DFT results

TlAc2PaS6 (space group R3) by r2SCAN+rVV10 shifted to the HSE06 gap → no(589 nm) 2.56, index of refraction along c at a wavelength of 589 nm 2.52
goethite (FeO(OH)) by r2SCAN+U → conduction-band density-of-states effective mass 8.5 mₑ, effective density of states in the conduction band at room temperature 6.2e+20 per cm³, spacing of the two lowest conduction bands in the spin channel of the CBM 0.00 eV, effective mass of holes 1.5 mₑ, hole DOS effective mass 1.9 mₑ, hole effective density of states (Nv) at room temperature 6.7e+19 per cm³
monoclinic Mg(HSeO3)2 (space group P21/c, monoclinic) by r2SCAN → minimum hydrogen–oxygen bond distance d_min 1.01 Å, minimum selenium–oxygen bond distance d_min 1.66 Å, minimum magnesium–oxygen bond distance d_min 2.05 Å
cubic Cu3Si (space group Pm-3n, cubic) by r2SCAN → number of 3d electrons per copper atom in filled states 9.7, mean energy of the filled copper 3d states measured from the Fermi level -3.95 eV, number of 3p electrons per silicon atom in filled states 3.5, mean energy of the filled silicon 3p states measured from the Fermi level -4.73 eV